First-principles data

rhombohedral ordered Sn0.4Ge0.6Te [R-3m] by HSE06 hybrid DFT -> theoretical energy gap 0.2 eV
rhombohedral CuCN2 [R-3m] by WC -> theoretical energy gap 0.0 eV
cubic Sr3SiS [Pm-3m] by PBEsol+SOC -> theoretical energy gap 0.0 eV
tetragonal Cu2Pt3Fe [P4/mmm] by HSE06 hybrid DFT -> theoretical energy gap 0.0 eV
tetragonal CdB2Te4 [I422], at the lattice parameters of PbB2Te4 by AM05 -> theoretical energy gap 0.0 eV
orthorhombic Pb2Hf [Cmcm] by LAK -> theoretical energy gap 0.0 eV
orthorhombic ordered GeS0.25Se0.25Te0.5 [Fmm2] by vdW-DF-cx (remark: doubtful: the gap is so narrow that the bands may be crossed or inverted) -> theoretical energy gap 0.0 eV
triclinic C14H14N4O6 [P-1], at 2 GPa by HSE06+D3 -> theoretical energy gap 3.5 eV